First-principles data

Ta3VIr2Co4 in No. 38 | DFT-LDA | calculated band gap: 0.0 eV
Hf5TiRh4 in P4/mmm, (110) surface, 9.2 Å film | HSEsol | work function: 4.1 eV
LaSc2Zn in No. 123, neutral lanthanum antisite on the scandium site, relative to the pure elements, supercell of 32 atoms | DFT (PBEsol) | formation energy: 0.1 eV
(100)-oriented Ca4BiTe2I surface in No. 139, 15.8 Å thick | DFT (PBEsol) | surface energy: 0.3 J/m²
YMn8Fe4 in No. 139, neutral iron antisite on the manganese site (14-fold site), simulation box of 26 atoms | r2SCAN meta-GGA | density of states within about 0.4 eV of the Fermi level: 0.968 states/eV per atom | spin polarisation near the Fermi level: -46.96 % | net spin moment of the cell: 74.16 μB | largest spin moment on one atom: 3.775 μB
Ti3PtSe6 in No. 148, neutral interstitial oxygen, relative to the pure elements, supercell of 30 atoms | HSE06 hybrid DFT (remark: doubtful: it includes the strain energy of another functional's geometry) | formation energy: -1.0 eV
grossite calcium dialuminate, hafnium-on-calcium substitution, 1 of 4 replaced | DFT (PBEsol) (remark: doubtful) | net spin moment of the cell: 0.464 μB | largest spin moment on one atom: 0.254 μB
BaCdOS in No. 186 | GW (G₀W₀@PBEsol) | calculated band gap: 2.9 eV
ordered W0.25Mo0.75S0.75Se1.25 in No. 1, neutral selenium antisite on the sulfur site (site 3 of 3), relative to the pure elements, supercell of 24 atoms | rVV10 | formation energy: 0.6 eV
Ag2GeS2Se in Cmc21, (110) surface, 12.0 Å film | DFT-LDA | electron affinity: 4.8 eV
Co2NiAl3 in No. 65 | vdW-DF2 | net magnetic moment: 0.2 μB per atom
La2NbIr4Ge3 in P-4m2, neutral Ge vacancy (4-fold site), 30-atom cell | HSE06 hybrid DFT | density of states within about 0.4 eV of the Fermi level: 0.490 states/eV per atom
YBr3 (yttrium bromide) in No. 148, 2D form, number of layers: 4 | HISS | calculated band gap: 5.7 eV
SnSi5C6 in No. 115, gallium-on-tin substitution, 1 of 4 replaced | HSE06 hybrid DFT (remark: doubtful: it includes the strain energy of another functional's geometry) | substitution energy: -0.5 eV
RhInBi in No. 216 | DFT (PBEsol) | volume: 22 Å³ per atom
La2CoMnO6 in P21/c | SOGGA | calculated band gap: 0.0 eV
ordered Cs0.2Rb0.8Br in No. 71, potassium-on-rubidium substitution (site 2 of 2), 1 of 12 replaced | HSE06 hybrid DFT | calculated widest gap near the Fermi level: 5.435 eV | calculated gap between filled and empty levels: 5.435 eV
ErZn2 in Imma, (110) surface, 3.7 Å film | MACE-MPA-0 (machine-learned potential) | surface energy: 1.3 J/m²
(100)-oriented ordered CdS0.4Se0.6 surface in No. 44, 6.3 Å thick | DFT-LDA (remark: doubtful: it includes the strain energy of another functional's geometry) | surface energy: 0.6 J/m²
LiBa4Bi3O12 in Im-3m | DFT (PBEsol) | volume: 15 Å³ per atom
(100)-oriented SrRuPF surface in No. 129, 8.0 Å thick | r2SCAN meta-GGA | surface energy: 1.3 J/m²
Zr4NbC5 in No. 139 | PET-OMat-S (machine-learned potential) | elastic constant C44: 150.5 GPa | Poisson's ratio (Hill average): 0.208
TaMoN in No. 129, zirconium-on-molybdenum substitution, 1 of 8 replaced | r2SCAN meta-GGA | substitution energy: 0.7 eV
(100)-oriented ZrNb2C2 surface in No. 71, 4.8 Å thick | r2SCAN meta-GGA | mean distance to the nearest neighbour: 2.152 Å | distance between the film's outermost nuclei: 3.170 Å | shortest distance between two atoms: 2.124 Å